Ac2Au2Pb(201) surface [P4/mbm] (slab: large) was studied in RPBE, where its RPBE-calculated adsorption energy E_ads for OH equals -1.64 eV.
Within RPBE, CrGa2(110) surface [I4/mmm] (slab: large) is found to have a RPBE-calculated adsorption energy E_ads for OH of -0.124 eV.
Y3Ni2Ga9 [Immm] was studied in RPBE, where its RPBE-calculated adsorption energy E_ads for OH equals -1.36 eV.
Within RPBE, Ni2TiO4(100) surface [Fd-3m] (slab: large) is found to have a RPBE-calculated adsorption energy E_ads for OH of 0.49 eV.
Within RPBE, TiNi2Cu [Pmmn] (remark: −0.99 eV on another face) is found to have a RPBE-calculated adsorption energy E_ads for OH of -0.51 eV.
Fe3Ni2(105) surface [P4/mmm] was studied in RPBE, where its RPBE-calculated adsorption energy E_ads for OH equals -0.68 eV, its chlorine adsorption energy calculated with the RPBE functional equals -1.41 eV and its RPBE adsorption energy of Cl relative to that of OH equals -0.724 eV.
Within RPBE, Pd5PbSe2(001) surface [I4/mmm] is found to have a RPBE-calculated adsorption energy E_ads for OH of 1.67 eV, a RPBE-calculated adsorption energy E_ads for OOH of 4.70 eV and a difference in adsorption energies ΔΔE_ads(OH − OOH) at the RPBE level of -3.034 eV.
Within RPBE, GdZrSb(001) surface [I4/mmm] is found to have a RPBE-calculated adsorption energy E_ads for OH of -1.52 eV, a RPBE-calculated adsorption energy E_ads for OOH of 1.75 eV and a difference in adsorption energies ΔΔE_ads(OH − OOH) at the RPBE level of -3.274 eV.
Dy3Cu6Sn5 [Immm] was studied in RPBE (remark: −1.49 eV and −1.79 eV on other faces), where its RPBE-calculated adsorption energy E_ads for OH equals -1.36 eV.
The (001) surface of Pd7Se4 [P21212] was studied in RPBE, where its RPBE-calculated adsorption energy E_ads for OH equals 0.78 eV, its RPBE-calculated adsorption energy E_ads for OOH equals 4.25 eV and its difference in adsorption energies ΔΔE_ads(OH − OOH) at the RPBE level equals -3.474 eV.
Within RPBE, Ir3Si2(11-20) surface [P-3m1] (slab: large) is found to have a RPBE-calculated adsorption energy E_ads for OH of -0.12 eV, a RPBE-calculated adsorption energy E_ads for OOH of 3.27 eV and a difference in adsorption energies ΔΔE_ads(OH − OOH) at the RPBE level of -3.398 eV.
BiIn2Te3 [P-3m1] was studied in RPBE (remark: +0.18 eV on another face), where its RPBE-calculated adsorption energy E_ads for OH equals 0.51 eV.
CaB2C6(010) surface [Fmm2] was studied in RPBE, where its RPBE-calculated adsorption energy E_ads for OH equals -1.40 eV, its RPBE-calculated adsorption energy E_ads for H2O equals -0.86 eV and its difference in adsorption energies ΔΔE_ads(OH − H2O) at the RPBE level equals -0.54 eV.
Within RPBE, In4GeSb2Te [I-42m] is found to have a RPBE-calculated adsorption energy E_ads for OH of 0.43 eV and a RPBE adsorption energy of H relative to that of OH of 0.04 eV.
Within RPBE, the (100) surface of Y5Pd2Te2 [Cmce] is found to have a RPBE-calculated adsorption energy E_ads for OH of -2.11 eV.
Within RPBE, NiAs-type CuSn(11-22) surface [P6_3/mmc] (slab: large) is found to have a RPBE-calculated adsorption energy E_ads for OH of 0.13 eV.